First-principles data

Formula, System, Theory, Remark, Shortest Mo-Mo bond length at the adsorbate/surface interface [Å], Shortest adsorbate-to-substrate Cl–Mo bond distance [Å], "r_max(Mo–Cl), adsorbate-internal bonds [Å]"
adsorbed MoCl5 on Mo(110) with preadsorbed NH at 10.7 per nm², surface cell area 1.12 nm², rev-vdW-DF2, "the layer rearranges into a higher form than its reference, and a lower one may exist; an adsorbed state may be short-lived", 2.94, 2.47, 2.57